First-principles data

LaAuO3 (space group C2/m, #12)
functional: HSE
formation energy: -1.88 eV/atom